DFT results

PBEsol on HSE06 geometries predicts that a Ga antisite on the N site in α-GaN (charge +1, spin 3/2, about C3v symmetry, nucleus: Ga with 4 N at 1.92 to 1.95 Å, 4.99 Å from the atom with the most spin, mean of 6 alike) (remark: the isotropic part lacks core polarization) has a ⁶⁹Ga isotropic hyperfine coupling of 14.4 MHz and a b(⁶⁹Ga) (axial hf term, A∥ = a + 2b) of 1.37 MHz.